{"formula": "trigonal SnIn₆Ba₂", "sg": "P3̄m1", "xc": "PBEsol", "average volume per atom [Å3/atom]": 29.1}
{"formula": "monoclinic Pd₃AgPt₈Ge₄", "sg": "Cm", "xc": "PET-OMAD-S (machine-learned potential)", "average volume per atom [Å3/atom]": 15.1}
{"formula": "(112̄0)-oriented rhombohedral Ni₂Pd₃Co₂ surface", "sg": "R3m", "case": "5.2 Å thin film", "xc": "r²SCAN", "surface formation energy [J/m2]": 1.80}
{"formula": "GaAlS3", "case": "neutral Ga-on-Al antisite in a sheet, 20-atom cell", "xc": "HSE12s", "ionization potential [eV]": 7.49}
{"formula": "(112̄0)-oriented hexagonal SnCuZr surface", "sg": "P6₃mc", "case": "8.8 Å thin film", "xc": "SOGGA", "remark": "doubtful: it includes the strain energy of another functional's geometry", "surface formation energy [J/m2]": 1.70}
{"formula": "triclinic V₂O₅", "sg": "P1̄", "case": "substitutional As impurity at the vanadium site (5-fold site), site fraction 1/8", "xc": "PBEsol", "remark": "doubtful: it includes the strain energy of another functional's geometry", "substitution energy [eV]": 5.60}
{"formula": "beta-MoMgO₄", "case": "substitutional Ga impurity at the Mg site (site 2 of 2), Ga doping level: 12.5%", "xc": "HISS", "remark": "doubtful: differences from other cells or methods may come from unequal k-meshes, smearings or other settings", "maximum site-projected spin moment [Bohr magnetons]": 0.500}
{"formula": "monoclinic ordered CdS₀.₅Se₀.₅", "sg": "Cm", "case": "neutral S on the Se site (site 2 of 2), 32 atoms per supercell", "xc": "HSE06", "average outward relaxation of the first-neighbor shell around the defect [Å]": -0.077, "largest displacement of a host atom [Å]": 0.100}
{"formula": "(112̄0)-oriented trigonal SnNiSb₂ surface", "sg": "P3m1", "case": "4.1 Å thin film", "xc": "PBEsol", "surface formation energy [J/m2]": 0.39}
{"formula": "(110)-oriented tetragonal InNbHf surface", "sg": "I4mm", "case": "7.5 Å thin film", "xc": "r²SCAN", "N(E) within ~0.2 eV of E_F [states/eV per atom]": 1.302}
{"formula": "monoclinic WCaO₄", "sg": "P2/c", "xc": "HSE06", "calculated max. energy gap near E_F [eV]": 5.085, "calculated energy gap between occupied and unoccupied states [eV]": 5.085}
{"formula": "(110)-oriented tetragonal ZnLaSi surface", "sg": "I4₁md", "case": "6.0 Å thin film", "xc": "AM05", "remark": "doubtful: it includes the strain energy of another functional's geometry", "surface formation energy [J/m2]": 1.30}